* LN-type zinc metatitanate, In incorporated on the Zn sublattice (In_Zn), on 1 of 8 sublattice sites: SCAN+rVV10 (remark: doubtful: it includes the strain energy of another functional's geometry) substitutional energy 1.23 eV
* Zr₂GaSb₃ [P4̄m2], Sn incorporated on the Ga sublattice (Sn_Ga), on 1 of 4 sublattice sites: rVV10 substitutional energy 0.38 eV
* CaNi4O8 [R-3m], N substituting for O (site 1 of 2), 1 in 16: GGA-PBEsol substitutional energy 2.67 eV
* BaLaRu₂Ge₂ [P4mm], Ag incorporated on the Ru sublattice (Ag_Ru), on 1 of 8 sublattice sites: HSE06 substitutional energy 1.52 eV
* molybdenum diphosphide [Cmc2₁], Rh incorporated on the Mo sublattice (Rh_Mo), on 1 of 12 sublattice sites: r²SCAN substitutional energy 1.11 eV
* Na4RuH6 [R-3c], Fe substituting for Ru, 1 in 4: r²SCAN substitutional energy 1.33 eV
* InGa₂As₂Sb [I4̄m2], Be incorporated on the Ga sublattice (Be_Ga), on 1 of 10 sublattice sites: r2SCAN+D3(BJ) (remark: doubtful) substitutional energy 0.71 eV
* InGaAl₂N₄ [I4̄2m], Sn incorporated on the Al sublattice (Sn_Al), on 1 of 8 sublattice sites: HSE06 substitutional energy 4.93 eV